At the DFT (r2SCAN) level, Sr substituting for Y (Sr_Y) in Y3AuAl3Ge2 [P31m, trigonal] (1 in every 9 substituted) shows a DOS near E_F (about ±0.4 eV) of 0.406 states/eV per atom.
At the PET-OMat-S (machine-learned potential) level, Se substituting for Si (Se_Si) in wurtzite SiC (1 in every 18 substituted) shows a substitutional energy of 5.00 eV.
At the DFT-LDA level, Li substituting for Hf (Li_Hf) in B1 HfC (1 in every 16 substituted) shows a DOS near E_F (about ±0.4 eV) of 0.257 states/eV per atom.
At the optB88-vdW level, a (110)-oriented surface of ordered Sr1.5Ca0.5Zn [P4/mmm, tetragonal] (5.5 Å slab) shows a work function φ of 1.26 eV.
At the DFT (PBEsol) level, ScBN2 [P3m1, trigonal] shows a computed lowest direct bandgap of 1.955 eV.
According to r²SCAN+rVV10, a (100)-oriented surface of NiS2 [Pnnm, orthorhombic] (4.5 Å slab) has a surface energy γ of 0.93 J m⁻².
According to DFT (PBEsol), V3WB8 [P6/mmm] has a v_t (polycrystal) of 5.535 km s⁻¹ and a Debye temperature from elastic wave velocities of 912.6 K.
According to hybrid DFT (HSE06), a (11-20)-oriented surface of In5N2As2Sb [R3m, rhombohedral] (4.0 Å slab) has an E_vac − E_VBM of 5.59 eV.
According to hybrid DFT (HSE06), neutral antisite Se on the Te sublattice (Se_Te) (next to 4 Zn) in BeZn3SeTe3 [Cm, monoclinic] (32 atoms per supercell, pure elements as reference) has a defect formation enthalpy ΔH_f of -0.61 eV.
At the PET-OMAD-S (machine-learned potential) level, Ge substituting for Ga (Ge_Ga) (site 2 of 3) in Ca2Au3Ga4Al [C222, orthorhombic] (1 in every 12 substituted) shows a substitutional energy of 0.28 eV.
According to optPBE-vdW, a (11-20)-oriented surface of MgTlO6I [P312, trigonal] (10.4 Å slab) (remark: doubtful: it includes the strain energy of another functional's geometry) has a surface energy γ of 1.20 J m⁻².
According to DFT (r2SCAN), Sc substituting for La (Sc_La) in LaSb5O12 [R-3m, rhombohedral] (1 in every 4 substituted) has a substitutional energy of 2.65 eV.